First-principles data

According to transition-state theory on r2SCAN+rVV10, MoO2Cl2 adsorbed on a full inhibitor layer of methanesulfonic acid (bound by MeSO3H → CH3SO3* + ½ H2; 5.6 per nm²), less one molecule per cell, on bare (100) face of TiN (in-plane cell area 1.78 nm², pressure of the gas 10 Pa) (remark: not checked against measurements; its electronic state is in doubt; with estimated vibrations) has a log10 of the equilibrium fractional coverage by the intact molecule at 400 °C, ignoring reactions of -1.4.
According to transition-state theory on rev-vdW-DF2//r2SCAN+rVV10, HfCl4 adsorbed on a full inhibitor layer of (dimethylamino)dimethyl(3,3,3-trifluoropropyl)silane (bound by SiMe2(C2H4CF3)(NMe2) → SiC7H15NF3* + ½ H2; 1.9 per nm²), less one molecule per cell, on clean ruthenium (0001) surface (in-plane cell area 1.57 nm², pressure of the gas 10 Pa) (remark: not checked against measurements; with estimated vibrations) has a log10 of the equilibrium fractional coverage by the intact molecule at 250 °C, ignoring reactions of 0.0.
At the transition-state theory on ωB97M-V//r2SCAN+rVV10 level, tetraisopropoxohafnium adsorbed on a full inhibitor layer of bis(dimethylamino)dimethylsilane (bound by SiMe2(NMe2)2 + H* → SiC4H12N* + C2H7N; 1.7 per nm²) on amorphous HfO2 with 6.7 OH per nm² (1.19 nm² cell, gas at 10 Pa) (remark: not checked against measurements; crowded by its periodic images; one patch of a glass that a learned potential made; with estimated vibrations) shows a log10 of the equilibrium fractional coverage by the intact molecule at 250 °C, ignoring reactions of -5.9.